Calculated properties

Q: What does HSE06 on r²SCAN geometries give for a Zn atom (bonded to 4 O; 3.58 Å from the defect) (the higher in coupling of 2 such) at interstitial H (charge +1; as a hydroxyl; nearest metals Ga at 2.3 Å, Zn at 2.6 Å, Zn at 2.9 Å, Zn at 3.6 Å and Zn at 3.6 Å) in amorphous InGaZnO4 of low density (5.53 g/cm³) (remark: such values missed their lab check; a learned potential made the glass; includes a lasting rearrangement of the glass; the sign means little, as η is near 1)?
A: The quadrupole coupling C_Q of ⁶⁷Zn is -28.6 MHz.